Computed values

According to r2SCAN+rVV10, the reaction aniline → NHPh* + H* (by N-H scission) on clean CoSi2(111) surface with Si-Co-Si trilayer termination (simulation cell cross-section 1.10 nm²) (remark: not checked against measurements) has a ΔE, separated reactants → adsorbed products, annealed surface of -1.79 eV.